Computed values

With hybrid DFT (HSE06), we obtain for rhombohedral Ca2Mg4NiSe7 (R-3m) a calculated band gap of 2.2 eV.
With hybrid DFT (HSE06), we obtain for orthorhombic CdMn3Se4 (Pmma) a calculated band gap of 2.1 eV.
With r2SCAN+U, we obtain for rhombohedral Ni2MnGeO6 (R-3) a calculated band gap of 2.3 eV.
Calculations on Rb3Cu2Br3Cl6 (R-3c) with hybrid DFT (HSE06) yield a calculated band gap of 1.5 eV.
Calculations on triclinic HfCO4 (P-1) with r2SCAN+rVV10 yield a calculated band gap of 5.1 eV.
Calculations on NaAuHfO3 (P21/c) with DFT (r2SCAN) yield a calculated band gap of 2.6 eV.
Calculations on Mg3Si4(BF4)6F16 (C2) with hybrid DFT (HSE06) yield a calculated band gap of 10.3 eV.
With DFT (r2SCAN), we obtain for orthorhombic Na2RuO4 (Fddd) a calculated band gap of 1.1 eV.